Simulation summary

Crystal	System	Theory	Remark	Result
reaction TiBr4(g) + 2 SiHCl3(g) + 2 H2(g) → TiSi(s) + SiCl4(g) + 4 HBr(g) + 2 HCl(g)	-	r²SCAN+rVV10//rev-vdW-DF2	this method missed its lab check, putting depositions too far uphill	ZPE-uncorrected reaction energy (electronic energies only) 5.09 eV; reaction free energy ΔG(T = 200 °C, pi = 1 bar for each gas) 3.81 eV; reaction free energy ΔG(T = 300 °C, pi = 1 bar for each gas) 3.56 eV; reaction free energy ΔG(T = 400 °C, pi = 1 bar for each gas) 3.32 eV
Sb_6/TiN(111)-Ti (clean surface, Ti-terminated)	without surface reaction	RPBE	the same calculation in r2SCAN+rVV10 missed its lab check; a larger cell may hold a lower, longer shape; the slab's magnetism may be an artefact	energy of the heaped or upright form less the flat-lying form 4.17 eV
elementary step Al(CH₃)F₂* → Al(CH₃)F* + F* on the Al-terminated (110) surface of γ-TiAl	-	rev-vdW-DF2	this method puts whole depositions too far uphill	surface reaction energy ΔE, each adsorbate in its own cell 0.43 eV
oxygen interstitial defect in a-In-Zn-O, In/Zn = 2/1	at a site where it rests at charge 0 as a peroxide ion, with O bonded to In at 2.21 Å, In at 2.27 Å, In at 2.27 Å, and O bonded to In at 2.09 Å, In at 2.36 Å, In at 2.64 Å	HSE06 (relaxed in HSE06)	a learned potential made the glass; not checked against measurements, and a related check on crystals missed; one site in one model	(0/-) CTL below the CBM 0.40 eV; (-/2-) CTL below the CBM 1.15 eV; (0/2-) CTL above the VBM 1.27 eV; (0/-) CTL above the VBM 1.65 eV; (-/2-) CTL above the VBM 0.90 eV
zinc-blende GeSi	interstitial Al	HSE06 + a hydrogenic model with r²SCAN's band mass	a lower state may be missing; may be too deep; this method missed its lab check	(+/0) CTL above the VBM 1.07 eV; (+/0) CTL below the CBM 0.02 eV
rutile TiO₂ supercell (8 formula units) containing 1 oxygen vacancy and 2 Al substituting for Ti	(110) layer lattice-matched by strain to SnO₂, lowest in energy of the arrangements tried, space group P1, parent rutile cell axes with a ≤ b	LDA	not checked against measurements	lattice constant a 4.444 Å; b lattice parameter 4.552 Å; unit cell parameter c 3.192 Å; volume per formula unit 32.20 Å3; max. cell-angle deviation from 90° 4.1 deg
amorphous-phase InGaZnO₄	O atom (bonded to 3 In; 3.59 Å from the defect) at an O vacancy (charge +2; the missing O was bonded to 2 In, 1 Ga and 1 Zn; nearest metals In at 2.3 Å, In at 2.3 Å, Zn at 2.5 Å, Ga at 2.9 Å and Ga at 3.2 Å)	LAK on r²SCAN geometries	such values missed their lab check; a learned potential made the glass	¹⁷O quadrupole coupling constant (C_Q) 4.98 MHz
HF-assisted hydrolysis of the Si–N bond in the silicon nitride cluster model Si(OH)₃-NHSiH₃ in aqueous solution	associative attack at 1 molar etchant, with 3 more water molecules included explicitly	PBE0-D3(BJ)/SMD//B3LYP-D4	this method missed its lab check; in ωB97M-V/SMD it lies below a neighboring minimum, so is no barrier from that side	ΔG_TS2 (Si-N breaking + H transfer, T = 25 °C, relative to the free reactants) 34.5 kJ/mol
Pt(110) + 18.4 Cl/nm² (adsorbed on the bare surface)	surface unit cell of 0.87 nm²	r²SCAN+rVV10	a rebuilt layer, which a real surface needn't reach; its electronic state is in doubt; r2SCAN+rVV10's magnetism here may be an artefact	N_broken (back bonds, per cell) 32
SiH₃Cl/Ge(100)-p(2×2), clean surface with buckled dimers	coverage 0.78 per nm², reacted: split into SiH3 (on Ge) and Cl (on Ge), 1 Si-Cl bond opened	ωB97M-V//r²SCAN+rVV10	the same calculation in r2SCAN+rVV10 missed its lab check; other products may be lower	reactive adsorption energy from the gas (negative if exothermic) -1.58 eV
SiHCl₃ adsorbed on the bare (0001) facet of Co	coverage 1.19 per nm², reacted: split into SiCl2 (on Co), H (on Co) and Cl (on Co), 1 Si-H and 1 Si-Cl bonds opened	rev-vdW-DF2	the same calculation in r2SCAN+rVV10 missed its lab check; other products may be lower	reactive adsorption energy from the gas (negative if exothermic) -2.38 eV
EtSH adsorbed on Ir(111), with a quarter layer of O in fcc hollows (2×2)	adsorbed as the whole molecule, 0.98 per square nanometre	vdW-DF2	-	min. d(S–Ir), adsorbate S to surface Ir 2.45 Å
Ru thermal ALD process Ru(CO)₅/O₂/CH₃OH on Ru(0001)	doses: 10 Pa for 2 s then 100 Pa for 10 s then 100 Pa for 10 s, with 5 s purges	a mean-field microkinetic model on optB88-vdW//rev-vdW-DF2 (worse than guessing on published processes)	this model missed its lab check; the model has no sink for the precursor's carbon, so any that stays limits growth; unlimited, CVD-like growth from an endless supply of gas, with solid C favoured	net per-cycle Ru growth at 100 °C 8.9 atoms/nm²; net per-cycle Ru growth at 200 °C 5600 atoms/nm²; net per-cycle Ru growth at 300 °C 140000 atoms/nm²; net per-cycle Ru growth at 400 °C 130000 atoms/nm²
N on O's site in amorphous In-Zn oxide (In:Zn = 1:5)	charge +1, as N bonded to an O, with O bonded to Zn at 1.91 Å, Zn at 1.97 Å, In at 2.37 Å, and N bonded to Zn at 1.98 Å, Zn at 1.98 Å, In at 2.17 Å	r²SCAN	a learned potential made the glass	r(O–N) 1.551 Å; highest harmonic LVM wavenumber of the defect in a rigid host 758 1/cm; Bader charge on that O atom -0.94 e; Bader charge on that N atom -0.85 e
V_Ti point defect in a suspended TiS₃ monolayer	-	HSE	the same atoms are lower as another defect; not checked against measurements	neutral formation energy referenced to hcp Ti 6.57 eV; E^f(q = 0) at the Ti-rich limit 6.57 eV; E^f(q = 0) at the S-rich limit 2.08 eV
amorphous In-Ga-Zn-O (In:Ga:Zn = 2:1:3)	Ga atom (bonded to 5 O at 1.88 to 2.07 Å), non-defective cell, melt-quench realization 2	r²SCAN with semicore states	such values missed their lab check; a learned potential made the glass	⁷¹Ga quadrupolar coupling constant C_Q 8.4 MHz